Task: estimate the DFT (PBEsol) result for the rhombohedral FePdSi4(11-20) surface in R-3m (5.6 Å film).
Answer: surface energy 1.58 J/m2

Q: What does DFT (PBE) give for cubic KNaSbNbO6 in F-43m (remark: doubtful)?
A: The hole mass (harmonic mean over directions) is 1.456 m_e.

Q: What does PBE+D3(BJ) give for a sheet of rhombohedral In2Te3 (indium(III) telluride) in R-3m (2 layers)?
A: The cleavage energy is 0.53 J/m2.

Task: estimate the DFT (LDA) result for the orthorhombic V2Cl(001) surface in C222 (17.2 Å film).
Answer: density of states within about 0.2 eV of the Fermi level 1.473 states/eV per atom

Q: What does DFT (PBEsol) give for trigonal TaVN2 in P3?
A: The density of states within about 0.4 eV of the Fermi level is 0.317 states/eV per atom.

Q: What does DFT (LDA) give for a Pb substitutional on Hf (Pb_{Hf}) in AlB2-type hafnium diboride (25% Pb)?
A: The density of states within about 0.4 eV of the Fermi level is 0.152 states/eV per atom.

Task: estimate the DFT (r2SCAN) result for the orthorhombic ScCoSi(010) surface in Pnma (8.0 Å film).
Answer: density of states within about 0.2 eV of the Fermi level 0.823 states/eV per atom

Q: What does DFT (PBE) give for orthorhombic TaMo2 in Fmmm?
A: The theoretical band gap is 0.00 eV.

Task: estimate the DFT (r2SCAN) result for the (100) surface of ZrLi in P4/nmm (9.0 Å film).
Answer: work function 2.97 eV

Task: estimate the SevenNet-0+D3(BJ) (machine-learned potential) result for rhombohedral ordered In2Si1.5Ge0.5O7 in R-3m.
Answer: shear modulus (Hill average) 84.88 GPa, Young's modulus (Hill average) 225.8 GPa, highest zone-centre vibration of the computed cell 838.8 cm⁻¹, Poisson's ratio (Hill average) 0.330, longitudinal speed of sound in a polycrystal 7.266 km/s and transverse speed of sound in a polycrystal 3.661 km/s

Q: What does PBE+D3(BJ) give for a sheet of α-bismuth selenide (1 layer)?
A: The mean distance to the nearest neighbour is 2.901 Å, the height between the outermost atoms is 7.042 Å and the lattice constant a is 4.124 Å.

Task: estimate the HSE06@PBE result for a sheet of Sb2Se3 in Pnma (2 layers).
Answer: electron affinity 4.04 eV
When Sb2Se3 (Pnma) is measured, the electron affinity is 4.15 eV.